Simulation summary

Task: estimate the r2SCAN result for Al3Si7C8N2 (P-4m2).
Answer: net magnetic moment 0.00 μB per atom